DFT results

r2SCAN+rVV10 gives Ce:ZrO$_{2}$ in the antipolar Pbca phase, 6.25 cation% Ce (on a (001) polar-phase template at 0% epitaxial strain, in its own energetically favored orientation, one Zr$_{30}$Ce$_{2}$O$_{64}$ quasirandom configuration) a cell volume normalised by the number of cation sites of 34.07 Å3 and an average in-plane stress (positive = tensile, negative = compressive) of -0.4 GPa.

r2SCAN+rVV10 gives ZrO$_{2}$ (polar orthorhombic Pca2₁) doped with Sc on 6.25% of the cation sublattice and charge-balanced by vacancies on 1.56% of O sites (ε = +2% (biaxial), (001) film, Zr$_{30}$Sc$_{2}$O$_{63}$ SQS supercell, uniform P reversal along the tetragonal-mediated path) (remark: the tetragonal structure is no minimum here, so the path may pass by others) a volume per cation at the transition state of 34.87 Å3 and a calculated VBM–CBM gap (at the transition state) of 4.20 eV.